Calculated properties

r2SCAN+rVV10 run on In2MoS2 in P3m1 finished: spin polarisation of the current, negative for the minority spin = 0.0 %, root-mean-square Fermi velocity = 11.31 10⁵ m/s, lowest plasma frequency of any direction = 0.36 eV, resistivity times mean free path = 19.6 10⁻¹⁶ Ω m², resistivity times mean free path, along the best axis = 13.1 10⁻¹⁶ Ω m², highest plasma frequency of any direction = 6.90 eV
r2SCAN+rVV10 run on RbCd6 in P-31m finished: spin polarisation of the current, negative for the minority spin = 0.0 %, root-mean-square Fermi velocity = 11.67 10⁵ m/s, lowest plasma frequency of any direction = 1.11 eV, resistivity times mean free path = 21.5 10⁻¹⁶ Ω m², resistivity times mean free path, along the best axis = 14.7 10⁻¹⁶ Ω m², resistivity times mean free path, along the worst axis = 336.0 10⁻¹⁶ Ω m²
r2SCAN+rVV10 run on Cs2Pd3Bi3 in P-6m2 finished: spin polarisation of the current, negative for the minority spin = 0.0 %, root-mean-square Fermi velocity = 4.41 10⁵ m/s, lowest plasma frequency of any direction = 1.34 eV, resistivity times mean free path = 32.7 10⁻¹⁶ Ω m², resistivity times mean free path, along the best axis = 13.8 10⁻¹⁶ Ω m², resistivity times mean free path, along the worst axis = 103.9 10⁻¹⁶ Ω m²
r2SCAN+rVV10 run on LaH in P4_2/mmc finished: spin polarisation of the current, negative for the minority spin = 0.0 %, root-mean-square Fermi velocity = 4.34 10⁵ m/s, lowest plasma frequency of any direction = 3.54 eV, resistivity times mean free path = 15.8 10⁻¹⁶ Ω m², resistivity times mean free path, along the best axis = 14.9 10⁻¹⁶ Ω m², resistivity times mean free path, along the worst axis = 18.0 10⁻¹⁶ Ω m²
DFT-r2SCAN run on CoBeAl in P4/nmm finished: spin polarisation of the current, negative for the minority spin = 0.0 %, lowest plasma frequency of any direction = 2.65 eV, highest plasma frequency of any direction = 3.66 eV, resistivity times mean free path = 18.4 10⁻¹⁶ Ω m², resistivity times mean free path, along the best axis = 14.2 10⁻¹⁶ Ω m², resistivity times mean free path, along the worst axis = 44.2 10⁻¹⁶ Ω m²
r2SCAN+rVV10 run on TaNiTe5 in Cmcm finished: spin polarisation of the current, negative for the minority spin = 0.0 %, root-mean-square Fermi velocity = 6.13 10⁵ m/s, lowest plasma frequency of any direction = 1.36 eV, resistivity times mean free path = 36.5 10⁻¹⁶ Ω m², resistivity times mean free path, along the best axis = 20.9 10⁻¹⁶ Ω m², resistivity times mean free path, along the worst axis = 119.1 10⁻¹⁶ Ω m²
DFT-PBEsol run on Y2Mo3Sn4 in Immm finished: spin polarisation of the current, negative for the minority spin = 0.0 %
DFT-r2SCAN run on ZrVP in Pnma finished: spin polarisation of the current, negative for the minority spin = 0.0 %, lowest plasma frequency of any direction = 2.50 eV, highest plasma frequency of any direction = 2.84 eV, resistivity times mean free path = 22.5 10⁻¹⁶ Ω m², resistivity times mean free path, along the best axis = 20.0 10⁻¹⁶ Ω m², resistivity times mean free path, along the worst axis = 26.4 10⁻¹⁶ Ω m²